DFT results

tetragonal WTi<sub>5</sub> [P4/mmm, tetragonal]
functional: r2SCAN meta-GGA
density of states N(E) averaged over approximately E<sub>F</sub> ± 0.2 eV: 1.826 states/eV per atom
ħω_p (directional average): 5.129 eV
basal-plane Drude plasma energy ħω_p: 5.787 eV
intraband plasma frequency ω<sub>p</sub> (E ∥ c): 3.457 eV
ρ<sub>0λ</sub> averaged over transport directions: 5.789 10⁻¹⁶ Ω m²
product of resistivity and electron mean free path in the ab plane: 4.535 10⁻¹⁶ Ω m²